{"formula": "La2CoCrO6", "sg": "#148", "xc": "DFT-HSE06", "calculated least direct gap [eV]": 3.01}
{"formula": "SrLa2Co3O9", "sg": "#15", "xc": "r2SCAN+U", "bulk over shear modulus": 2.39, "longitudinal sound speed [km/s]": 6.13, "transverse sound speed [km/s]": 3.18, "mean sound speed [km/s]": 3.55, "Debye temperature [K]": 466, "minimum lattice thermal conductivity [W/(m K)]": 1.3}
{"formula": "BaZn2P2", "sg": "Pnma", "xc": "DFT-r2SCAN", "elastic constant (C44) [GPa]": 39.9, "elastic constant (C55) [GPa]": 37.3, "elastic constant (C66) [GPa]": 51.9}
{"formula": "SrGe2", "sg": "#62", "xc": "DFT-r2SCAN", "elastic constant (C44) [GPa]": 23.6, "elastic constant (C55) [GPa]": 27.7, "elastic constant (C66) [GPa]": 25.9}
{"formula": "BiFe2InO6", "sg": "#146", "xc": "r2SCAN+U", "net magnetic moment [μB/atom]": 0.0}
{"formula": "CsNdZnTe3", "sg": "Cmcm", "xc": "r2SCAN+rVV10", "mean Bader charge (Cs) [e]": 0.79, "mean Bader charge (Nd) [e]": 1.77, "mean Bader charge (Zn) [e]": 0.53, "mean Bader charge (Te) [e]": -1.03}
{"formula": "Rb3AmO4", "sg": "#13", "xc": "DFT-r2SCAN", "other spins edge below the valence band top [eV]": 1.01, "other spins edge above the conduction band bottom [eV]": 2.24}
{"formula": "C13H16FNO", "sg": "P21", "xc": "r2SCAN+rVV10", "field gradient Vzz (O) [×10²¹ V/m²]": -14.4, "field gradient's asymmetry (O)": 0.40, "quadrupole coupling size (O) [MHz]": 8.93, "highest NQR line (O) [MHz]": 2.60, "field gradient Vzz (N) [×10²¹ V/m²]": -7.04, "field gradient's asymmetry (N)": 0.25}
{"formula": "Ni3InSnSe2", "sg": "#166", "xc": "DFT-r2SCAN", "interband ε2 (0.5 eV)": 52, "interband ε2 (0.75 eV)": 36, "interband ε2 (1 eV)": 15, "interband ε2 (1.25 eV)": 16, "interband ε2 (1.5 eV)": 17, "interband ε2 (2 eV)": 13}
{"formula": "CaMg11Pd", "sg": "#12", "xc": "DFT-r2SCAN", "formation energy [eV/atom]": -0.1}
{"formula": "AgAu5Zn6", "sg": "Cmmm", "xc": "DFT-r2SCAN", "width of hyperbolic range [eV]": 0.00, "mean interband ε2 from 800 to 2500 nm": 15}
{"formula": "ThPa2Fe", "sg": "#63", "xc": "DFT-r2SCAN", "width of hyperbolic range [eV]": 0.00, "mean interband ε2 from 800 to 2500 nm": 77}
{"formula": "Na2ZnP2O7", "sg": "#136", "xc": "r2SCAN+SOC", "valence spin splitting [meV]": 0.00, "valence spin splitting coefficient α [eV Å]": 0.00, "conduction spin splitting [meV]": 0.00, "conduction spin splitting coefficient α [eV Å]": 0.00}
{"formula": "NaTlCa2I6", "sg": "#146", "xc": "r2SCAN+rVV10", "field gradient Vzz (Na) [×10²¹ V/m²]": 0.112, "field gradient's asymmetry (Na)": 0.00, "quadrupole coupling size (Na) [MHz]": 0.281, "highest NQR line (Na) [MHz]": 0.141, "field gradient Vzz (Tl) [×10²¹ V/m²]": 4.99, "field gradient's asymmetry (Tl)": 0.00}
{"formula": "MgCuGa2", "sg": "#160", "xc": "DFT-r2SCAN", "states at the Fermi level [per eV per atom]": 0.21}
{"formula": "Sr2Fe(PO4)3", "sg": "#15", "xc": "r2SCAN+U", "shear modulus [GPa]": 38.8, "Young's modulus [GPa]": 97.1, "Poisson ratio": 0.25, "density [g/cm³]": 3.71, "hydrostatic bulk modulus [GPa]": 61.8, "universal anisotropy index": 0.69}
{"formula": "Gd2CoAl4Ge2", "sg": "#139", "xc": "DFT-r2SCAN", "mean Bader basin volume (Gd) [Å³]": 18.7, "mean Bader basin volume (Co) [Å³]": 31.9, "mean Bader basin volume (Al) [Å³]": 9.4, "mean Bader basin volume (Ge) [Å³]": 29.9}
{"formula": "MgCuSb", "sg": "#194", "xc": "DFT-r2SCAN", "formation energy [eV/atom]": -0.2}
{"formula": "SmNi4Sn2", "sg": "#140", "case": "119Sn Mössbauer spectrum", "xc": "DFT-r2SCAN", "isomer shift against CaSnO3 or SnO2 (Sn) [mm/s]": 1.43, "quadrupole splitting (Sn) [mm/s]": -0.83, "field gradient Vzz (Sn) [×10²¹ V/m²]": 9.94, "field gradient's asymmetry (Sn)": 0.26}
{"formula": "C12H32Au2Cl8N2O6", "sg": "#2", "xc": "r2SCAN+rVV10", "electron mass (along b) [m_e]": 0.83, "electron mass (at 4° from the normal to the ab plane) [m_e]": 32}
{"formula": "CsPd2F6", "sg": "#227", "xc": "DFT-r2SCAN", "volume [Å³/atom]": 17}
{"formula": "La3NiPd2Sn3", "sg": "#189", "xc": "DFT-r2SCAN", "reflectance (450 nm) [%]": 50, "reflectance (550 nm) [%]": 49, "reflectance (633 nm) [%]": 51, "reflectance (650 nm) [%]": 52}
{"formula": "LaSc2Mg3", "sg": "#123", "xc": "DFT-r2SCAN", "states at the Fermi level per eV per atom of its element (La 5d)": 1.58, "states at the Fermi level per eV per atom of its element (La 4f)": 0.13, "states at the Fermi level per eV per atom of its element (Sc 3d)": 1.13}
{"formula": "CsCoNpS3", "sg": "#63", "xc": "r2SCAN+rVV10", "nearest neighbours (Co–S) [Å]": 2.27, "nearest neighbours (Np–S) [Å]": 2.69, "nearest neighbours (Cs–S) [Å]": 3.46}